Crystal  Space group  Case  Method  Remark  Hole mass (harmonic mean over directions) [m_e]
LaYAl2O6  P4/mmm  -  PBEsol  -  0.804
Sn₂LaKO₆  P4/mmm  (001) in-plane biaxial strain of +1.5%  PBE  doubtful  1.924
MgCaAsI  Pmm2  -  AM05  doubtful  1.965
ZrHfCa₂O₆  P4/mmm  -  PBE  doubtful  1.280